| Compound | Symmetry | System | Functional | Surface energy γ [J/m2] |
|---|---|---|---|---|
| CaRuZn | Imma | (011) surface, ending in half a plane of Zn over Ca | r2SCAN | 1.0 |
| Ti4AlBi2 | I4/mcm | (100) surface, ending in Ti over Bi | r2SCAN | 1.3 |
| cobalt zinc germanide (Co2ZnGe) | Fm-3m, no. 225 | (110)-oriented surface, outermost layer Co2ZnGe, subsurface Co2ZnGe | r2SCAN | 1.5 |
| TaMnP | Pnma | (112) surface, ending in MnP2 over Ta | r2SCAN | 1.9 |
| Ca(H2SO4)2(HSO4)2(011) slab | P-1, no. 2 | outermost layer O (out of SO3), subsurface H, SO2 (out of SO3) and O | r2SCAN+rVV10 | 0.3 |
| rhombohedral LaFeO3 | R-3c | (10-11) surface, ending in half a plane of LaO over O | r2SCAN+U | 1.4 |
| ZrNb5C5 | C2/m | (101) surface, ending in ZrNb5C5 over ZrNb5C5 | r2SCAN | 1.9 |
| EuCo2As2 | I4/mmm | (101) surface, ending in As over Co | r2SCAN | 1.1 |
| vanadium boride (VB3) | R-3m, no. 166 | (0001)-oriented surface, outermost layer B, subsurface B and V | r2SCAN | 4.0 |
| LaAu2In2 intermetallic | I4/mmm, no. 139 | (112)-oriented surface, outermost layer Au, subsurface LaIn2 | r2SCAN | 0.8 |
| BaPt2InSn intermetallic | P21/m, no. 11 | (010)-oriented surface, outermost layer BaPt2InSn, subsurface BaPt2InSn | r2SCAN | 0.8 |
| wurtzite InN | P63mc | (11-20) surface, ending in InN over InN | r2SCAN | 1.5 |
| thallium iron sulfide (TlFe2S3) | P21/m, no. 11 | (10-1)-oriented surface, outermost layer Tl, subsurface S | r2SCAN | 0.1 |
| yttrium boride (YB) | Pnma, no. 62 | (100)-oriented surface, outermost layer Y, subsurface Y and 2 B | r2SCAN | 1.5 |
| BaCuSi2P3 | P21/m | (001) surface, ending in Ba over 2 P | r2SCAN | 0.6 |
| silver fluoride (AgF) | P63/mmc, no. 194 | (10-10)-oriented surface, outermost layer a half-occupied layer of F, subsurface Ag | r2SCAN | 0.5 |
| Ba3Ge2N2(100) slab | P21/m, no. 11 | outermost layer Ge, subsurface Ba | r2SCAN+rVV10 | 0.7 |
| LaMn4O(BO3)3(010) slab | Cm, no. 8 | outermost layer O, subsurface B | r2SCAN+U | 1.3 |
| terbium nickel silicide (Tb3NiSi2) | Pnma, no. 62 | (001)-oriented surface, outermost layer Tb, subsurface Si | r2SCAN | 1.3 |
| Heusler Co2FeGe(100) slab | Fm-3m, no. 225 | outermost layer a half-occupied layer of FeGe, subsurface 2 Co | r2SCAN | 2.5 |
| lanthanum niobium nitride (La3Nb2N6) | I4/mmm, no. 139 | (101)-oriented surface, outermost layer NbN, subsurface N | r2SCAN | 1.2 |
| normal spinel MgIn2O4(311) slab | - | outermost layer a half-occupied layer of In, subsurface 3 O | r2SCAN | 1.6 |
| K2Sn(NH2)6(10-11) slab | R-3, no. 148 | outermost layer H, subsurface NH2 | r2SCAN | 0.1 |
| LiScF4 | I41/a | (001) surface, ending in 2 F over LiSc | r2SCAN | 0.5 |
| chromium iron cobalt germanide (CrFeCoGe) | Imm2, no. 44 | (010)-oriented surface, outermost layer CrFeCoGe, subsurface CrFeCoGe | r2SCAN | 2.0 |
| strontium copper arsenide (SrCu2As2) | I4/mmm, no. 139 | (101)-oriented surface, outermost layer As, subsurface Cu | r2SCAN | 0.7 |
| HoNiO3 | Pnma | (121) surface, ending in 4 O over O | r2SCAN | 1.5 |
| Y2(CN2)3(01-12) slab | R-3c, no. 167 | outermost layer N, subsurface C | r2SCAN | 0.5 |
| α-As2Te3(100) slab | - | outermost layer Te, subsurface As | r2SCAN+rVV10 | 0.2 |
| EuSn3 | Pm-3m | (100) surface, ending in half a plane of EuSn over 2 Sn | r2SCAN | 0.8 |
| SrSiS3(100) slab | C2/m, no. 12 | outermost layer Sr, subsurface 2 S | r2SCAN | 0.3 |
| hexagonal NiSe(10-11) slab | - | outermost layer a half-occupied layer of Ni, subsurface Se | r2SCAN | 0.7 |